{"compound": "actinium aluminum rhodium oxide (Ac3Al2RhO9)", "space_group": "P-3m1, No. 164", "system": "neutral O-site vacancy, under O-rich conditions, 6i site with fractional coordinates 0.17, 0.83, 0.18", "method": "r²SCAN", "formation energy [eV]": 4.2}
{"compound": "chromium arsenide (Cr4As3)", "space_group": "Cm, No. 8", "system": "neutral Cr-site vacancy, 2a position, fractional coordinates 0.35, 0, 0.04, chromium-rich environment", "method": "r²SCAN", "formation energy [eV]": 0.4}
{"compound": "Ge4SeS3", "space_group": "P-1", "system": "neutral Se vacancy, Se-rich", "method": "r2SCAN+rVV10", "formation energy [eV]": 2.3}
{"compound": "lutetium titanium oxide (Lu2TiO5)", "space_group": "Pnma, No. 62", "system": "neutral O-site vacancy, 4c site (0.26, 0.25, 0.39), under O-rich conditions", "method": "r²SCAN", "formation energy [eV]": 5.8}
{"compound": "La2Mn2O3Se2", "space_group": "I4/mmm, No. 139", "system": "neutral Se-site vacancy, Se-rich growth conditions", "method": "r²SCAN", "formation energy [eV]": 4.1}
{"compound": "NdNi2Al3", "space_group": "P6/mmm", "system": "neutral Ni vacancy, Ni-rich", "method": "r²SCAN", "formation energy [eV]": 1.4}
{"compound": "niobium selenide (Nb2Se3)", "space_group": "P21/m, No. 11", "system": "neutral Se-site vacancy, Wyckoff position 2e at (0.73, 0.25, 0.01), Se-rich limit", "method": "r²SCAN", "formation energy [eV]": 3.2}
{"compound": "magnesium boride (Mg2B25)", "space_group": "P-4n2, No. 118", "system": "neutral B-site vacancy, 2b site (0, 0, 0.5), under B-rich conditions", "method": "r²SCAN", "formation energy [eV]": 2.5}
{"compound": "Sr2CuTeO6", "space_group": "I4/m", "system": "neutral Sr vacancy, Sr-rich", "method": "r²SCAN", "formation energy [eV]": 8.5}
{"compound": "Zn4P6ON12", "space_group": "I-43m, No. 217", "system": "neutral O-site vacancy, O-rich growth conditions", "method": "r²SCAN", "formation energy [eV]": 4.9}
{"compound": "tetragonal tungsten(VI) oxide", "space_group": "P4/ncc, No. 130", "system": "neutral W-site vacancy, W-rich growth conditions", "method": "r²SCAN", "formation energy [eV]": 13.7}
{"compound": "Ca4PtO6", "space_group": "R-3c", "system": "neutral Pt vacancy, Pt-rich", "method": "r²SCAN", "formation energy [eV]": 5.9}